## Hf4TaW3Si4 (space group I-42m), -2.25% biaxial strain in the (001) plane, other dimensions held
GGA-PBEsol results
remark: without LO-TO splitting
maximum zone-center phonon frequency (no LO-TO splitting): 397 cm^-1